{"formula": "Si₀.₅Ge₀.₅(100)-(2×1):H (one H per dimer atom)", "case": "etch step (*Ge)2(*SiH)Ge• + HBr(g) → (*Ge)2(*SiH)GeBr + H(g) (the dangling bond taking Br from HBr), A_cell = 1.22 nm²", "xc": "r²SCAN+rVV10", "remark": "one random arrangement of the alloy", "change in the cell's outward dipole (after the step, with any gaseous product gone, from the surface before the step) [e Å]": -0.20}
{"formula": "hydrogen-passivated Si(100)-2×1 surface with one H bonded to each dimer Si atom", "case": "reaction Si-H* + Ta(NMe2)5 → Si-NMe2* + TaH(NMe2)4 (ligand's swap with surface hydrogen), A_cell = 1.18 nm²", "xc": "r²SCAN+rVV10", "change in the cell's outward dipole (at the transition state, from the surface before the step) [e Å]": 0.78, "Hirshfeld charge of the reacting Si atom (at the transition state) [e]": 0.11, "Hirshfeld charge of the reacting H atom (at the transition state) [e]": -0.10, "Hirshfeld charge of the reacting Ta atom (at the transition state) [e]": 0.94, "Hirshfeld charge of the reacting N atom (at the transition state) [e]": -0.19, "change in the cell's outward dipole (after the step, with any gaseous product gone, from the surface before the step) [e Å]": 0.19}
{"formula": "(101̄0) surface of GaN with one NH₂ bonded to each outermost gallium atom and one H to each outermost nitrogen atom", "case": "etch step *Ga + *NH2 + HCl(g) + H2O(g) → *Ga-Cl + H2O(g) + NH3(g) (HCl turning NH2 into NH3, with H2O as the proton's relay), A_cell = 0.99 nm²", "xc": "r²SCAN+rVV10", "change in the cell's outward dipole (after the step, with any gaseous product gone, from the surface before the step) [e Å]": -0.21}
{"formula": "Ge(110), with one H on each top Ge atom", "case": "etch step (*Ge)(*GeH)GeF2 + HCl(g) → (*GeH)GeClF2 + *GeH (HCl breaking the Ge-Ge back bond; once the site has reacted with 1 HF), 1.36 nm² cell", "xc": "r²SCAN+rVV10", "change in the cell's outward dipole (at the transition state, from the surface before the step) [e Å]": -0.11, "Hirshfeld charge of the reacting Cl atom (at the transition state) [e]": 0.06, "Hirshfeld charge of the reacting H atom (at the transition state) [e]": 0.04, "change in the cell's outward dipole (with the products adsorbed, from the surface before the step) [e Å]": -0.38}
{"formula": "α-cristobalite SiO₂(101) with a surface NH₂ density of 4.9 nm⁻²", "case": "etch step (*O)3Si(NH2) + HCl(g) → (*O)3SiCl + NH3(g) (HCl replacing NH2), A_cell = 1.63 nm²", "xc": "r²SCAN+rVV10", "remark": "the saddle covers only a later part of the step; the surface is metastable, as it has a lower form", "change in the cell's outward dipole (at the transition state, from the surface before the step) [e Å]": -0.41}
{"formula": "non-crystalline Si₃N₄ with areal densities of 4.3 fluorine atoms/nm² and 4.3 NH groups/nm²", "case": "etch step ClF3(g) → ClF2 (on a further N) + F (on the site's own Si), with none of the surface's bonds parted (the first reaction of ClF3 near the Si-N back bond of (*N)SiF3; once the site has reacted with 2 HF), before the step the site Si has bonds of 1.57, 1.58 and 1.58 (to F) and 1.67 Å (to N), 1.16 nm² slab cell", "xc": "r²SCAN+rVV10", "remark": "its edge-sharing tetrahedra may be unusually reactive; one patch of a glass that a learned potential made; one site of one small amorphous model; the product is barely a minimum; the surface is metastable, as it has a lower form", "change in the cell's outward dipole (with the products adsorbed, from the surface before the step) [e Å]": -0.62}
{"formula": "mixed-dimer GaP(001)-(2×4) surface, otherwise clean", "case": "reaction H2(g) + Cl* → H* + HCl(g) (exchange with a surface group; the molecule's H atom bonds to the surface group's Cl atom, and the rest of the molecule stays on the surface) at a surface Ga atom, a neighbouring P is H-terminated, 2.36 nm² supercell", "xc": "r²SCAN+rVV10", "change in the cell's outward dipole (after the step, with any gaseous product gone, from the surface before the step) [e Å]": 0.40}
{"formula": "hydroxylated α-Al2O3(0001), with 5.1 terminal OH and 5.1 bridging OH per nm²", "case": "etch step *Al + *OH + HBr(g) → *Al-Br + H2O(g) (HBr turning OH into H2O), 1.37 nm² cell", "xc": "r²SCAN+rVV10", "remark": "other bonds change too; the saddle covers only a later part of the step", "change in the cell's outward dipole (at the transition state, from the surface before the step) [e Å]": 0.47}
{"formula": "hydroxylated monoclinic HfO2(-111), with 2.3 terminal OH and 2.3 bridging OH per nm²", "case": "reaction O-H* + SnBr4 → O-SnBr3* + HBr (first ligand exchange), 1.31 nm² cell", "xc": "r²SCAN+rVV10", "change in the cell's outward dipole (after the step, with any gaseous product gone, from the surface before the step) [e Å]": -0.41}